DFT results

HSE06 at r²SCAN's lattice gives N on O's site in rutile GeO2 (space group P42/mnm) (charge -1, C2v symmetry) an average N–Ge bond length over 3 bonds to the defect N of 1.815 Å.